First-principles data

Calculations on ordered Cs1.5Na0.5WO4 (space group P-4) with r2SCAN meta-GGA yield a magnetization M of 0.00 μB per atom.